Calculated properties

monoclinic TaNi2SbTe2 (P21/m) was studied in r2SCAN+rVV10, where its magnetization M equals 0.00 μB per atom.
BaAg2GeS4 (I-42m) was studied in a search for surface states (r2SCAN) (remark: may differ on a face or cut of like energy), where its theoretical energy range of the band gap covered by surface states equals 0.00 eV, its theoretical extent of occupied surface states into the band gap equals 0.00 eV and its theoretical in-gap extent of unoccupied surface states below the bulk CBM equals 0.00 eV.
Within r²SCAN, tetragonal Hf2Zr4Ru5Pt2 (I4/mmm) is found to have a Young's modulus of elasticity of 224 GPa.
monoclinic GaAlO3 (C2/m) was studied in r2SCAN+rVV10, where its heat of formation equals -2.75 eV atom⁻¹.
Within r²SCAN, B2 MnNi (Pm-3m) (elements: metals) is found to have a minimum swap energy ΔE_swap over pairs of unlike atoms of 1.44 eV.
Cs3Sc7Zr3S15 (Cm) was studied in r²SCAN, where its shear modulus G equals 22 GPa and its Young's modulus of elasticity equals 57 GPa.
A neutral S vacancy in K3Sr5Sm4AsS11 (Pmma) (S-rich) was studied in r2SCAN+rVV10, where its formation energy E_f equals 4.92 eV.
A (10-12) slab of hexagonal calcium monoselenide (P63/mmc) was studied in r²SCAN, where its γ_surf equals 0.70 J m-2.